- Al1 C1 N1 Si1 in P3m1: r²SCAN r2SCAN electronic dielectric constant 5.36
- Li3 Na1 O4 Si1 in I4/m: r²SCAN r2SCAN electronic dielectric constant 2.51
- ordered Hg₀.₂₅Zn₀.₇₅Te in I4̄2m: r²SCAN r2SCAN electronic dielectric constant 8.87
- copper selenophosphate (Cu₃PSe₄) in Pmn2₁: r²SCAN r2SCAN electronic dielectric constant 12.52
- As4 Ge1 Se8 in F4̄3m: r²SCAN r2SCAN electronic dielectric constant 13.83
- Cu1 Ga1 Mg2 S4 in I4̄: r²SCAN r2SCAN electronic dielectric constant 5.11
- Sr5Mo2N7 in P-1: r²SCAN r2SCAN electronic dielectric constant 5.38
- Br2 Rb4 Se1 in I4₁/amd: r²SCAN r2SCAN electronic dielectric constant 2.76